DFT results

Compound & Functional & Remark & Thermodynamic energy threshold E_thr at 0 K [eV] \\
\hline
the gas-phase dissociative ionization e⁻ + RuH3 → RuH2 + H⁺ + 2 e⁻ & B2GP-PLYP-D3(BJ)//ωB97X-D3(BJ) & not checked against measurements & 16.03 \\